| compound | system | functional | remark | result |
|---|---|---|---|---|
| InGaZnO$_4$ in the amorphous state | In atom (neighbours O at 2.11, 2.17, 2.20, 2.25 and 2.30 Å; H at 1.92 Å; nearest metal Ga at 3.11 Å; 1.92 Å from the defect) at an O vacancy holding one H (charge +1; as H on metal; the missing O was bonded to 3 In and 1 Ga; nearest metals In at 2.2 Å, Ga at 2.3 Å, In at 2.3 Å, In at 2.7 Å and Ga at 3.6 Å) | LAK on r2SCAN geometries | such values missed their lab check, which had only other elements; a learned potential made the glass | quadrupole coupling constant C_Q of ¹¹⁵In 149 MHz; electric-field-gradient (EFG) asymmetry η 0.50 |
| In$_2$O$_3$ in the amorphous state | In atom (bonded to 5 O; 2.80 Å from the defect) at interstitial H (charge -1; as H on metal; nearest metals In at 1.9 Å, In at 2.0 Å, In at 2.8 Å, In at 2.8 Å and In at 3.1 Å) | HSE06 on r2SCAN geometries | such values missed their lab check, which had only other elements; a learned potential made the glass; usually not the lowest form at this charge; includes a lasting rearrangement of the glass | quadrupole coupling constant C_Q of ¹¹⁵In 353 MHz |
| amorphous multicomponent oxide with In, Ga and Zn cations in a mole ratio of 4:1:1 | In atom (bonded to 5 O; 2.62 Å from the defect) at interstitial H (charge +1; as a hydroxyl; nearest metals Zn at 2.4 Å, In at 2.5 Å, In at 2.6 Å, In at 2.7 Å and In at 2.7 Å) | LAK on r2SCAN geometries | such values missed their lab check, which had only other elements; a learned potential made the glass; the sign means little, as η is near 1 | quadrupole coupling constant C_Q of ¹¹⁵In 194 MHz |
| amorphous multicomponent oxide with In, Ga and Zn cations in a mole ratio of 3:1:2 | In atom (bonded to 6 O at 2.06 to 2.42 Å), pristine structure from quench run 1 | r2SCAN with semicore states | such values missed their lab check, which had only other elements; a learned potential made the glass | quadrupole coupling constant C_Q of ¹¹⁵In -244 MHz |
| amorphous In-Ga mixed oxide with a molar In-to-Ga ratio of 3:1 | In atom (bonded to 5 O at 2.05 to 2.24 Å) (the lower in coupling of 2 such), pristine structure from quench run 3 | r2SCAN meta-GGA | such values missed their lab check, which had only other elements; a learned potential made the glass | quadrupole coupling constant C_Q of ¹¹⁵In 97 MHz; electric-field-gradient (EFG) asymmetry η 0.70 |
| amorphous multicomponent oxide with In, Ga and Zn cations in a mole ratio of 2:1:2 | In atom (bonded to 5 O; 3.39 Å from the defect) at an O vacancy (charge +2; the missing O was bonded to 2 In, 1 Ga and 1 Zn; nearest metals Ga at 2.1 Å, Zn at 2.4 Å, In at 2.4 Å, In at 2.6 Å and Ga at 3.2 Å) | HSE06 on r2SCAN geometries | such values missed their lab check, which had only other elements; a learned potential made the glass | quadrupole coupling constant C_Q of ¹¹⁵In 178 MHz |
| amorphous In-Ga mixed oxide with a molar In-to-Ga ratio of 1:1 | In atom (bonded to 7 O at 2.09 to 2.53 Å), pristine structure from quench run 4 | LAK on r2SCAN geometries | such values missed their lab check, which had only other elements; a learned potential made the glass | quadrupole coupling constant C_Q of ¹¹⁵In -184 MHz |
| amorphous multicomponent oxide with In, Ga and Zn cations in a mole ratio of 1:3:6 | In atom (bonded to 5 O at 2.07 to 2.22 Å), pristine structure from quench run 3 | r2SCAN with semicore states | such values missed their lab check, which had only other elements; a learned potential made the glass | quadrupole coupling constant C_Q of ¹¹⁵In 313 MHz |
| amorphous In-Zn mixed oxide with a molar In-to-Zn ratio of 1:1 | In atom (bonded to 6 O; 3.39 Å from the defect) at an O vacancy (charge +2; the missing O was bonded to 1 In and 3 Zn; nearest metals Zn at 2.3 Å, Zn at 2.3 Å, Zn at 2.5 Å, In at 2.5 Å and Zn at 3.0 Å) | r2SCAN meta-GGA | such values missed their lab check, which had only other elements; a learned potential made the glass | quadrupole coupling constant C_Q of ¹¹⁵In 227 MHz; electric-field-gradient (EFG) asymmetry η 0.82 |
| amorphous In-Zn oxide (In:Zn = 2:1) | In atom (bonded to 5 O; 3.90 Å from the defect) at interstitial H (charge +1; as a hydroxyl; nearest metals Zn at 2.3 Å, In at 2.6 Å, In at 2.7 Å, In at 2.8 Å and In at 2.8 Å) | HSE06 on r2SCAN geometries | such values missed their lab check, which had only other elements; a learned potential made the glass | quadrupole coupling constant C_Q of ¹¹⁵In -278 MHz |
| amorphous In-Ga-Zn oxide (In:Ga:Zn = 2:3:1) | In atom (bonded to 6 O; 2.69 Å from the defect) at interstitial H (charge +1; as a hydroxyl; nearest metals In at 2.7 Å, In at 2.8 Å, In at 2.9 Å, In at 2.9 Å and In at 3.0 Å) | r2SCAN meta-GGA | such values missed their lab check, which had only other elements; a learned potential made the glass | quadrupole coupling constant C_Q of ¹¹⁵In -151 MHz; electric-field-gradient (EFG) asymmetry η 0.85 |
| amorphous multicomponent oxide with In, Ga and Zn cations in a mole ratio of 2:1:1 | In atom (bonded to 6 O; 2.87 Å from the defect) at an O vacancy (charge +2; the missing O was bonded to 4 In; nearest metals In at 2.1 Å, In at 2.2 Å, In at 2.6 Å, In at 2.9 Å and In at 3.5 Å) | LAK on r2SCAN geometries | such values missed their lab check, which had only other elements; a learned potential made the glass; the sign means little, as η is near 1 | quadrupole coupling constant C_Q of ¹¹⁵In -315 MHz |
| amorphous In-Ga oxide (In:Ga = 2:1) | In atom (bonded to 5 O; 2.87 Å from the defect) at an O vacancy holding one H (charge -1; as H on metal; the missing O was bonded to 2 In and 1 Ga; nearest metals In at 1.4 Å, In at 1.9 Å, Ga at 2.2 Å, In at 3.4 Å and In at 3.4 Å) | HSE06 on r2SCAN geometries | such values missed their lab check, which had only other elements; a learned potential made the glass; metals trap two of the electrons, and in HSE06 such forms are almost never as stable as charge +1 | quadrupole coupling constant C_Q of ¹¹⁵In 304 MHz |
| amorphous In-Ga-Zn oxide (In:Ga:Zn = 10:1:1) | In atom (bonded to 5 O; 3.65 Å from the defect) at interstitial H (charge +1; as a hydroxyl; nearest metals In at 2.6 Å, In at 2.6 Å, Ga at 2.7 Å, In at 3.1 Å and Zn at 3.2 Å) | r2SCAN meta-GGA | such values missed their lab check, which had only other elements; a learned potential made the glass | quadrupole coupling constant C_Q of ¹¹⁵In -130 MHz; electric-field-gradient (EFG) asymmetry η 0.82 |
| amorphous multicomponent oxide with In, Ga and Zn cations in a mole ratio of 2:2:1 | In atom (bonded to 6 O at 2.13 to 2.35 Å), pristine structure from quench run 1 | r2SCAN meta-GGA | such values missed their lab check, which had only other elements; a learned potential made the glass | quadrupole coupling constant C_Q of ¹¹⁵In 196 MHz; electric-field-gradient (EFG) asymmetry η 0.68 |
| amorphous In-Zn oxide (In:Zn = 5:1) | In atom (bonded to 5 O; 3.73 Å from the defect) at interstitial H (charge +1; as a hydroxyl; nearest metals In at 2.5 Å, In at 2.7 Å, In at 2.8 Å, In at 2.8 Å and In at 2.9 Å) | LAK on r2SCAN geometries | such values missed their lab check, which had only other elements; a learned potential made the glass | quadrupole coupling constant C_Q of ¹¹⁵In 293 MHz |
| amorphous multicomponent oxide with In, Ga and Zn cations in a mole ratio of 4:2:3 | In atom (bonded to 6 O; to 5 O without the defect; 3.51 Å from the defect) at interstitial H (charge -1; as H on metal; nearest metals In at 1.8 Å, In at 2.0 Å, Ga at 2.1 Å, In at 2.6 Å and In at 3.5 Å) | HSE06 on r2SCAN geometries | such values missed their lab check, which had only other elements; a learned potential made the glass; usually not the lowest form at this charge; the sign means little, as η is near 1 | quadrupole coupling constant C_Q of ¹¹⁵In -322 MHz |
| amorphous In-Zn mixed oxide with a molar In-to-Zn ratio of 1:3 | In atom (bonded to 6 O; 3.65 Å from the defect) at an O vacancy holding one H (charge +1; as H on metal; the missing O was bonded to 1 In and 3 Zn; nearest metals Zn at 2.0 Å, Zn at 2.0 Å, In at 2.4 Å, Zn at 2.4 Å and Zn at 3.2 Å) | LAK on r2SCAN geometries | such values missed their lab check, which had only other elements; a learned potential made the glass | quadrupole coupling constant C_Q of ¹¹⁵In -132 MHz |
| amorphous In-Ga mixed oxide with a molar In-to-Ga ratio of 1:2 | In atom (bonded to 6 O; 3.80 Å from the defect) at an O vacancy (charge +2; the missing O was bonded to 1 In and 2 Ga; nearest metals Ga at 1.7 Å, Ga at 1.9 Å, In at 2.2 Å, In at 3.2 Å and Ga at 3.5 Å) | LAK on r2SCAN geometries | such values missed their lab check, which had only other elements; a learned potential made the glass; the sign means little, as η is near 1 | quadrupole coupling constant C_Q of ¹¹⁵In 170 MHz |
| amorphous multicomponent oxide with In, Ga and Zn cations in a mole ratio of 1:1:2 | In atom (bonded to 6 O at 2.07 to 2.41 Å), pristine structure from quench run 3 | r2SCAN with semicore states | such values missed their lab check, which had only other elements; a learned potential made the glass | quadrupole coupling constant C_Q of ¹¹⁵In 328 MHz |
| amorphous multicomponent oxide with In, Ga and Zn cations in a mole ratio of 1:2:1 | In atom (bonded to 6 O at 2.11 to 2.41 Å), pristine structure from quench run 4 | r2SCAN meta-GGA | such values missed their lab check, which had only other elements; a learned potential made the glass | quadrupole coupling constant C_Q of ¹¹⁵In 133 MHz; electric-field-gradient (EFG) asymmetry η 0.58 |
| amorphous multicomponent oxide with In, Ga and Zn cations in a mole ratio of 5:1:6 | In atom (bonded to 6 O; 3.81 Å from the defect) at an O vacancy (charge 0; the missing O was bonded to 4 In; nearest metals In at 1.5 Å, In at 2.1 Å, In at 2.2 Å, In at 2.6 Å and Zn at 3.7 Å) | r2SCAN meta-GGA | such values missed their lab check, which had only other elements; a learned potential made the glass | quadrupole coupling constant C_Q of ¹¹⁵In 282 MHz; electric-field-gradient (EFG) asymmetry η 0.62 |
| amorphous multicomponent oxide with In, Ga and Zn cations in a mole ratio of 3:1:1 | In atom (bonded to 6 O; 3.60 Å from the defect) at an O vacancy (charge +2; the missing O was bonded to 2 In and 2 Zn; nearest metals Zn at 2.2 Å, In at 2.4 Å, In at 2.5 Å, Zn at 2.7 Å and Ga at 3.4 Å) | HSE06 on r2SCAN geometries | such values missed their lab check, which had only other elements; a learned potential made the glass | quadrupole coupling constant C_Q of ¹¹⁵In -120 MHz |
| amorphous multicomponent oxide with In, Ga and Zn cations in a mole ratio of 2:1:3 | In atom (bonded to 6 O; to 5 O without the defect; 3.81 Å from the defect) at an O vacancy holding one H (charge -1; as H on metal; the missing O was bonded to 1 In, 2 Ga and 1 Zn; nearest metals Ga at 1.3 Å, In at 1.7 Å, Zn at 2.7 Å, Ga at 3.1 Å and Zn at 3.3 Å) | HSE06 on r2SCAN geometries | such values missed their lab check, which had only other elements; a learned potential made the glass; metals trap two of the electrons, and in HSE06 such forms are almost never as stable as charge +1 | quadrupole coupling constant C_Q of ¹¹⁵In 180 MHz |